Computed values

According to DFT-HSE06, an O vacancy defect in zircon-type HfSiO$_4$ (ground-state structure at each charge state q) (remark: the spin is unsure; not checked against measurements) has a ΔE^f (q = -2, E$_F$ = E$_v$, hydrostatic, ΔV/V$_0$ = -1.5%) of 17 meV, a ΔE^f (q = -2, E$_F$ = E$_v$, hydrostatic, ΔV/V$_0$ = +1.5%) of -45 meV, an E$_{form}$(ε$_{biax}$ = -2%) − E$_{form}$(ε$_{biax}$ = 0), (001) plane, q = -2, E$_F$ = E$_V$ of -155 meV, an E$_{form}$(ε$_{biax}$ = +2%) − E$_{form}$(ε$_{biax}$ = 0), (001) plane, q = -2, E$_F$ = E$_V$ of 2 meV, a formation energy at -1% strain under [100] uniaxial stress relative to the unstrained crystal, charge state -2, energetically most favourable orientation, Fermi level at the valence band maximum of -46 meV and a formation energy at +1% strain under [100] uniaxial stress relative to the unstrained crystal, charge state -2, energetically most favourable orientation, Fermi level at the valence band maximum of 1 meV.
At the DFT-HSE06 level, the Al-F pair ($\mathrm{Al_{Sn}}$–$\mathrm{F_{O}}$) in rutile SnO$_2$ (space group P4$_2$/mnm, tetragonal) (ground-state structure at each charge state q) (remark: not checked against measurements) shows a formation energy change ΔE$_{form}$ of the defect in charge state 0 for a -1.5% hydrostatic change in cell volume of -137 meV, a formation energy change ΔE$_{form}$ of the defect in charge state 0 for a +1.5% hydrostatic change in cell volume of 122 meV, a strain-induced shift in formation energy under -2% in-plane biaxial strain on (001), charge state q = 0 of -188 meV, a strain-induced shift in formation energy under +2% in-plane biaxial strain on (001), charge state q = 0 of 89 meV, a strain-induced shift in formation energy for charge state q = 0, uniaxial stress along [100], ε = -1% of -15 meV and a strain-induced shift in formation energy for charge state q = 0, uniaxial stress along [100], ε = +1% of 14 meV.
At the DFT-PBEsol level, Zr replacing Ru in CsCl-type RuAl (remark: not checked against measurements) shows a formation energy relative to the unstrained crystal at -1.5% hydrostatic volume strain of 210 meV, a formation energy relative to the unstrained crystal at +1.5% hydrostatic volume strain of -206 meV, a strain-induced change in formation energy, (001) biaxial strain of -2% of 286 meV, a strain-induced change in formation energy, (001) biaxial strain of +2% of -293 meV, a change in defect formation energy at -1% strain under uniaxial stress along [100] of 48 meV and a change in defect formation energy at +1% strain under uniaxial stress along [100] of -50 meV.
According to DFT-HSE06, In replacing Zn in ZnO (ground-state structure at each charge state q) (remark: not checked against measurements) has a ΔE^f (q = +1, E$_F$ = E$_v$, hydrostatic, ΔV/V$_0$ = -1.5%) of 117 meV, a ΔE^f (q = +1, E$_F$ = E$_v$, hydrostatic, ΔV/V$_0$ = +1.5%) of -112 meV, an E$_{form}$(ε$_{biax}$ = -2%) − E$_{form}$(ε$_{biax}$ = 0), (001) plane, q = +1, E$_F$ = E$_V$ of 210 meV, an E$_{form}$(ε$_{biax}$ = +2%) − E$_{form}$(ε$_{biax}$ = 0), (001) plane, q = +1, E$_F$ = E$_V$ of -222 meV, a ΔE$_f$ (q = +1, E$_F$ = E$_{VBM}$) at -1% strain under uniaxial stress along [100] of 47 meV and a ΔE$_f$ (q = +1, E$_F$ = E$_{VBM}$) at +1% strain under uniaxial stress along [100] of -15 meV.
According to DFT-HSE06, F on O's site next to interstitial H in wurtzite BeO (space group P63mc) (in its lowest form at each charge) (remark: the pair may not be bound; not checked against measurements) has a ΔE^f (q = +2, E$_F$ = E$_v$, hydrostatic, ΔV/V$_0$ = -1.5%) of 161 meV, a ΔE^f (q = +2, E$_F$ = E$_v$, hydrostatic, ΔV/V$_0$ = +1.5%) of -164 meV, an E$_{form}$(ε$_{biax}$ = -2%) − E$_{form}$(ε$_{biax}$ = 0), (001) plane, q = +2, E$_F$ = E$_V$ of 327 meV, an E$_{form}$(ε$_{biax}$ = +2%) − E$_{form}$(ε$_{biax}$ = 0), (001) plane, q = +2, E$_F$ = E$_V$ of -125 meV, a formation energy at -1% strain under [100] uniaxial stress relative to the unstrained crystal, charge state +2, energetically most favourable orientation, Fermi level at the valence band maximum of 43 meV and a formation energy at +1% strain under [100] uniaxial stress relative to the unstrained crystal, charge state +2, energetically most favourable orientation, Fermi level at the valence band maximum of -33 meV.
According to DFT-HSE06, the C-O pair ($\mathrm{C_{N}}$–$\mathrm{O_{N}}$) in AlN (ground-state structure at each charge state q) (remark: the pair may not be bound; not checked against measurements) has a ΔE^f (q = +2, E$_F$ = E$_v$, hydrostatic, ΔV/V$_0$ = -1.5%) of 84 meV, a ΔE^f (q = +2, E$_F$ = E$_v$, hydrostatic, ΔV/V$_0$ = +1.5%) of -84 meV, an E$_{form}$(ε$_{biax}$ = -2%) − E$_{form}$(ε$_{biax}$ = 0), (001) plane, q = +2, E$_F$ = E$_V$ of -118 meV, an E$_{form}$(ε$_{biax}$ = +2%) − E$_{form}$(ε$_{biax}$ = 0), (001) plane, q = +2, E$_F$ = E$_V$ of 98 meV, a formation energy at -1% strain under [100] uniaxial stress relative to the unstrained crystal, charge state +2, energetically most favourable orientation, Fermi level at the valence band maximum of -70 meV and a formation energy at +1% strain under [100] uniaxial stress relative to the unstrained crystal, charge state +2, energetically most favourable orientation, Fermi level at the valence band maximum of -1 meV.
At the DFT-HSE06 level, the F-F pair ($\mathrm{F_{i}}$–$\mathrm{F_{i}}$) in InGaZnO$_4$ (space group P2/m, monoclinic) (cation-ordered supercell, global-minimum configuration found per charge state) (remark: not checked against measurements) shows a ΔE^f (q = -2, E$_F$ = E$_v$, hydrostatic, ΔV/V$_0$ = -1.5%) of 217 meV, a ΔE^f (q = -2, E$_F$ = E$_v$, hydrostatic, ΔV/V$_0$ = +1.5%) of -227 meV, an E$_{form}$(ε$_{biax}$ = -2%) − E$_{form}$(ε$_{biax}$ = 0), (001) plane, q = -2, E$_F$ = E$_V$ of 890 meV, an E$_{form}$(ε$_{biax}$ = +2%) − E$_{form}$(ε$_{biax}$ = 0), (001) plane, q = -2, E$_F$ = E$_V$ of -875 meV, a ΔE$_f$ (q = -2, E$_F$ = E$_{VBM}$) at -1% strain under uniaxial stress along [100] of 101 meV and a ΔE$_f$ (q = -2, E$_F$ = E$_{VBM}$) at +1% strain under uniaxial stress along [100] of -95 meV.
At the DFT-HSE06 level, Pd replacing Zr in monoclinic ZrO$_2$ (space group P2$_1$/c, monoclinic) (ground-state structure at each charge state q) (remark: the supercell may bias an open shell's anisotropy; not checked against measurements) shows a ΔE^f (q = -1, E$_F$ = E$_v$, hydrostatic, ΔV/V$_0$ = -1.5%) of 52 meV, a ΔE^f (q = -1, E$_F$ = E$_v$, hydrostatic, ΔV/V$_0$ = +1.5%) of -33 meV, an E$_{form}$(ε$_{biax}$ = -2%) − E$_{form}$(ε$_{biax}$ = 0), (001) plane, q = -1, E$_F$ = E$_V$ of 106 meV, an E$_{form}$(ε$_{biax}$ = +2%) − E$_{form}$(ε$_{biax}$ = 0), (001) plane, q = -1, E$_F$ = E$_V$ of -99 meV, a ΔE$_f$ (q = -1, E$_F$ = E$_{VBM}$) at -1% strain under uniaxial stress along [100] of 59 meV and a ΔE$_f$ (q = -1, E$_F$ = E$_{VBM}$) at +1% strain under uniaxial stress along [100] of -58 meV.
At the DFT-HSE06 level, the Cl-F pair ($\mathrm{Cl_{C}}$–$\mathrm{F_{i}}$) in 4H-SiC (ground-state structure at each charge state q) (remark: not checked against measurements) shows a ΔE^f (q = +1, E$_F$ = E$_v$, hydrostatic, ΔV/V$_0$ = -1.5%) of 416 meV, a ΔE^f (q = +1, E$_F$ = E$_v$, hydrostatic, ΔV/V$_0$ = +1.5%) of -407 meV, an E$_{form}$(ε$_{biax}$ = -2%) − E$_{form}$(ε$_{biax}$ = 0), (001) plane, q = +1, E$_F$ = E$_V$ of 999 meV, an E$_{form}$(ε$_{biax}$ = +2%) − E$_{form}$(ε$_{biax}$ = 0), (001) plane, q = +1, E$_F$ = E$_V$ of -868 meV, a formation energy at -1% strain under [100] uniaxial stress relative to the unstrained crystal, charge state +1, energetically most favourable orientation, Fermi level at the valence band maximum of 227 meV and a formation energy at +1% strain under [100] uniaxial stress relative to the unstrained crystal, charge state +1, energetically most favourable orientation, Fermi level at the valence band maximum of -179 meV.
At the DFT-HSE06 level, N on C's site next to Si on C's site in C (space group Fd-3m) (in its lowest form at each charge) shows a ΔE^f (q = -1, E$_F$ = E$_v$, hydrostatic, ΔV/V$_0$ = -1.5%) of 460 meV, a ΔE^f (q = -1, E$_F$ = E$_v$, hydrostatic, ΔV/V$_0$ = +1.5%) of -453 meV, an E$_f$(ε) − E$_f$(0) for charge state q = -1 with E$_F$ at the VBM, biaxial strain ε = -2% in the (001) plane, most favorable orientation of 357 meV, an E$_f$(ε) − E$_f$(0) for charge state q = -1 with E$_F$ at the VBM, biaxial strain ε = +2% in the (001) plane, most favorable orientation of -1569 meV, a formation energy at -1% strain under [110] uniaxial stress relative to the unstrained crystal, charge state -1, energetically most favourable orientation, Fermi level at the valence band maximum of 15 meV and a formation energy at +1% strain under [110] uniaxial stress relative to the unstrained crystal, charge state -1, energetically most favourable orientation, Fermi level at the valence band maximum of -522 meV.
At the DFT-HSE06 level, F replacing O in theta-Al$_2$O$_3$ (space group C2/m, monoclinic) (ground-state structure at each charge state q) (remark: not checked against measurements) shows a ΔE^f (q = +1, E$_F$ = E$_v$, hydrostatic, ΔV/V$_0$ = -1.5%) of 28 meV, a ΔE^f (q = +1, E$_F$ = E$_v$, hydrostatic, ΔV/V$_0$ = +1.5%) of -30 meV, an E$_{form}$(ε$_{biax}$ = -2%) − E$_{form}$(ε$_{biax}$ = 0), (001) plane, q = +1, E$_F$ = E$_V$ of 44 meV, an E$_{form}$(ε$_{biax}$ = +2%) − E$_{form}$(ε$_{biax}$ = 0), (001) plane, q = +1, E$_F$ = E$_V$ of -59 meV, a ΔE$_f$ (q = +1, E$_F$ = E$_{VBM}$) at -1% strain under uniaxial stress along [100] of -11 meV and a ΔE$_f$ (q = +1, E$_F$ = E$_{VBM}$) at +1% strain under uniaxial stress along [100] of 8 meV.
According to DFT-PBEsol, Hf replacing Ta in θ-TaN (remark: a doubtful electronic state; not checked against measurements) has a formation energy relative to the unstrained crystal at -1.5% hydrostatic volume strain of 72 meV, a formation energy relative to the unstrained crystal at +1.5% hydrostatic volume strain of -73 meV, a strain-induced change in formation energy, (001) biaxial strain of -2% of 163 meV, a strain-induced change in formation energy, (001) biaxial strain of +2% of -172 meV, a change in defect formation energy at -1% strain under uniaxial stress along [100] of 33 meV and a change in defect formation energy at +1% strain under uniaxial stress along [100] of -27 meV.